DFT results

crystal; symmetry; case; functional; remark; isotropic hyperfine interaction with the ²⁹Si nucleus [MHz]; axial component b of the ²⁹Si hyperfine tensor (A∥ = a + 2b) [MHz]
diamond cubic Si; Fd-3m; In on Si's site next to Sn on Si's site, charge 0, spin 1/2, about C3v symmetry, nucleus: Si with 4 Si at 2.34 to 2.36 Å, 6.14 Å from the atom with the most spin, mean of 3 alike; DD-PBE0 on HSE06 geometries; the isotropic part lacks core polarization; -6.71; -3.71